At the r2SCAN level, ScBN2 (Cm) shows a hole effective mass m_h* harmonically averaged over directions of 1.046 m_e.
According to PW91, BaHg2Si2S7 (Pc) has a hole effective mass m_h* harmonically averaged over directions of 1.631 m_e.
According to PBEsol, titanium orthosilicate (No. 65) has a hole effective mass m_h* harmonically averaged over directions of 1.853 m_e.
According to PBEsol, a two-dimensional crystal of Pb4S2SeTe has a hole effective mass m_h* harmonically averaged over directions of 0.200 m_e.
At the PBE level, BST50 (No. 123) (+1.2% (100) biaxial strain) (remark: doubtful) shows a hole effective mass m_h* harmonically averaged over directions of 1.186 m_e.
At the WC level, Cu4In3AlO8 (No. 10) (pressure: 6 GPa) (remark: doubtful) shows a hole effective mass m_h* harmonically averaged over directions of 1.367 m_e.
At the PBE level, HfZrTi2O8 (No. 6) (+3% [100]/[010] shear strain) (remark: doubtful) shows a hole effective mass m_h* harmonically averaged over directions of 5.804 m_e.
At the PBEsol level, KLaHf2O6 (No. 121) shows a hole effective mass m_h* harmonically averaged over directions of 1.237 m_e.
According to r2SCAN+rVV10, Pd3Nb2Te8 (Pbam) (remark: doubtful: the gap is so narrow that the bands may be inverted) has a hole effective mass m_h* harmonically averaged over directions of 0.553 m_e.
At the PBE level, magnesium oxide (No. 166) (+0.5% (0001) biaxial strain) (remark: doubtful) shows a hole effective mass m_h* harmonically averaged over directions of 1.464 m_e.
According to SCAN, InAlMgO4 (No. 160) has a hole effective mass m_h* harmonically averaged over directions of 2.547 m_e.
At the PBE+D3 level, Sn3GeSi2N8 (No. 6) (remark: doubtful) shows a hole effective mass m_h* harmonically averaged over directions of 2.132 m_e.